## AsAuSr [P6₃/mmc, no. 194], biaxially strained by +3% in the (101̄0) plane
PET-OMat-S (machine-learned potential) results
volume: 27 Å3/atom

## CuAl2B6 [C2/m]
DFT-r2SCAN results
density of states within about 0.2 eV of the Fermi energy: 0.165 states/eV per atom

## C, free-standing 2D crystal, uniaxially strained in-plane by +1%, normal to a shortest lattice vector
DFT-PBEsol results
work function Φ: 4.3 eV

## HgV2P4O14 [P-1], -2% biaxial strain in the (010) plane
DFT-r2SCAN results
magnetization M: 0.2 μB per atom